{"compound": "Rb2RaU2O7", "space_group": "I4/mmm, No. 139", "method": "r2SCAN+U shifted to the HSE06 gap", "RI (long-wavelength limit)": 1.92, "high-frequency relative permittivity": 3.68, "589 nm refractive index": 1.96, "long-wavelength birefringence": 0.050, "birefringence at a wavelength of 589 nm": 0.049, "Abbe no.": 33}
{"compound": "C9H19O5P", "space_group": "P-1, No. 2", "method": "HSE", "calculated minimum direct band gap [eV]": 6.76, "calculated Eg (with SOC) [eV]": 6.50}
{"compound": "Cs3Ca2I2Br5", "space_group": "I4/mmm, No. 139", "method": "HSE", "calculated electronic band gap [eV]": 5.34}
{"compound": "Ce2Tc2Ge2C", "space_group": "C2/m, No. 12", "method": "r²SCAN", "plasma frequency [eV]": 1.90, "rms electron group velocity at EF [×10⁵ m/s]": 1.98, "electrical resistivity times electron MFP [×10⁻¹⁶ Ω m²]": 32.0, "minimum plasma energy ħω_p [eV]": 1.29, "highest plasma frequency ωp in any direction [eV]": 2.51, "resistivity scaling figure of merit ρλ for the best axis [×10⁻¹⁶ Ω m²]": 21.2}
{"compound": "La2MgAl", "space_group": "Fm-3m, No. 225", "method": "r²SCAN", "plasma frequency [eV]": 2.30, "rms electron group velocity at EF [×10⁵ m/s]": 2.88, "electrical resistivity times electron MFP [×10⁻¹⁶ Ω m²]": 28.8}
{"compound": "CaGdON", "space_group": "P4/mmm", "method": "r²SCAN", "magnetic moment at the Gd site [μB]": 6.91, "magnetic moment at the N site [μB]": -0.09}
{"compound": "Te", "space_group": "Pm-3m, No. 221", "method": "r2SCAN+rVV10", "ε′(633 nm)": -32, "imaginary part of the dielectric function at 633 nm": 2.3}
{"compound": "C12H16Br2N4NiO4", "space_group": "P21/c, No. 14", "method": "r2SCAN+rVV10", "electron effective mass [mₑ]": 4.10}